Simulation summary

bare MgO(100), C atom (bonded to 2 H, C and Ga; one of 3 alike) of intact adsorbed GaEt3, coverage 0.71 per nm² | HSE06 ΔSCF on r2SCAN+rVV10 geometries (remark: its lab check passed, but had no case like this) | C 1s core-level binding energy (CLBE, from the surface's pre-adsorption vacuum level, aligned to one measured peak): 287.99 eV
amorphous Ga-Zn oxide (Ga:Zn = 2:1), Zn atom (neighbours O at 2.01, 2.07 and 2.21 Å; H at 1.63 and 1.79 Å; nearest metal Ga at 2.95 Å; 1.63 Å from the defect) at an O vacancy holding two H (charge 0; as two H on metals; the missing O was bonded to 2 Ga and 2 Zn; nearest metals Zn at 1.7 Å, Ga at 2.0 Å, Ga at 2.2 Å, Zn at 2.4 Å and Zn at 3.5 Å) | HSE06 on r2SCAN geometries (remark: such values missed their lab check; a learned potential made the glass) | QCC C_Q for Zn-67: 8.2 MHz | quadrupolar asymmetry: 0.57